| crystal | space group | case | functional | result |
|---|---|---|---|---|
| In2AsSb | C2/m | - | rev-vdW-DF2 | density of states within about 0.4 eV of the Fermi level 0.496 states/eV per atom |
| CoPd3Si8 | Cmmm | on the lattice of CoNi3Si8 | optB86b-vdW | density of states within about 0.4 eV of the Fermi level 0.156 states/eV per atom |
| HfS | No. 194 | - | GGA-PBEsol | density of states within about 0.4 eV of the Fermi level 0.325 states/eV per atom |
| Au5V | No. 10 | (001) plane strained biaxially by -0.75% | optB88-vdW | density of states within about 0.4 eV of the Fermi level 0.646 states/eV per atom; largest spin moment on one atom 2.642 μB |
| Nb3MoW2Ru3Ni3 | P-1 | - | GGA-PBEsol | density of states within about 0.4 eV of the Fermi level 0.761 states/eV per atom; shear modulus (Hill average) 100.3 GPa; Young's modulus (Hill average) 267.2 GPa; highest zone-centre vibration of the computed cell 260.5 cm⁻¹; energy of mixing from NbMoRuNi and NbWRuNi in the Pmmm structure -0.896 meV/atom; Poisson's ratio (Hill average) 0.332 |
| Fe6AlGaSi4 | I4/mmm | +3% uniaxial strain along [001] | LDA (VWN) | density of states within about 0.4 eV of the Fermi level 0.665 states/eV per atom |
| Ta4SiC | No. 10 | - | rev-vdW-DF2 | density of states within about 0.4 eV of the Fermi level 0.452 states/eV per atom |
| ZrMnFeP2 | F222 | - | HSE | density of states within about 0.4 eV of the Fermi level 0.302 states/eV per atom |